N occupying the oxygen site in amorphous 1:1:2 In-Ga-Zn oxide, site average, EF at the conduction-band edge, referenced to ½N₂ and ½O₂ by r2SCAN (remark: a learned potential made the glass; not checked against measurements, and a related check on crystals missed) → formation energy (charge +1) 5.51 eV, formation energy (charge -1) 3.86 eV
the gas-phase dissociative ionization e⁻ + TeO2Cl → TeOCl⁺ + O + 2 e⁻ by PBE0-D3(BJ)//ωB97X-D3(BJ) (remark: not checked against measurements) → thermochemical threshold energy at 0 K 11.55 eV